Computed values

DFT (r2SCAN) gives a (001)-oriented surface of tetragonal O5 Si1 V2 (space group I4<sub>1</sub>/amd, no. 141) an E<sub>surf</sub> of 1.38 J/m^2.
DFT (r2SCAN) gives the (10-1) surface of CoNi3Si4 (space group Pm) (no spin) an E<sub>surf</sub> of 2.18 J/m^2.
DFT (r2SCAN) predicts that a (20-21)-oriented surface of hexagonal Ca1 Ni5 (space group P6/mmm, no. 191) (non-spin-polarized) has an E<sub>surf</sub> of 1.92 J/m^2.
DFT (PBEsol) gives the (001) surface of Ti6Ge5 (space group Ibam) an E<sub>surf</sub> of 1.86 J/m^2.